Computed values

| formula | system | method | remark | result |
|---|---|---|---|---|
| O diffusion along the coincidence interface of Ir(111) with N-terminated wurtzite AlN(000-1) | domain-matched at 4:3 surface unit cells, 30° twist, AlN carrying strains of 1% and 1% | RPBE | the same calculation in r2SCAN missed its lab check; an idealized interface; metastable, as the host can rebuild around the defect | interstitial O E_m ∥ [-101] 0.81 eV; interstitial O E_m ∥ [1-21] 0.81 eV |
| O diffusion along the coincidence interface of Ir(111) with TiN(001) | domain-matched at 16:11 surface unit cells, 4.3° twist, TiN carrying strains of 3.6% and 0.3% | r²SCAN | this method missed its lab check; an idealized interface | interstitial O E_m ∥ [-101] 1.58 eV; interstitial O E_m ∥ [1-21] 1.58 eV |
| GB diffusion of O in fcc Au, Σ9 (114)[1-10] symmetric tilt boundary | - | GGA-PBEsol | the same calculation in r2SCAN missed its lab check | interstitial O E_m ∥ [1-10] 0.24 eV; interstitial O E_m ∥ [22-1] 0.78 eV |
| O bulk diffusion in Ta (bcc) | - | GGA-PBEsol | the same calculation in r2SCAN missed its lab check | migration barrier of interstitial O 1.04 eV |
| O diffusion along the Σ19 (116)[1-10] symmetric tilt grain boundary in bcc W | - | r²SCAN | this method missed its lab check | interstitial O E_m ∥ [1-10] 1.12 eV; interstitial O E_m ∥ [33-1] 3.54 eV |